Simulation summary

monoclinic HfO2 (P21/c), vacancy of Hf next to a vacancy of O, charge -2, on the O site with 3 Hf at 2.04 to 2.14 Å | r²SCAN | net atomic charge from Bader analysis for one O atom 4.1 Å from the center of the defect: -1.36 e | net atomic charge from Bader analysis for one Hf atom 4.3 Å from the center of the defect: 2.65 e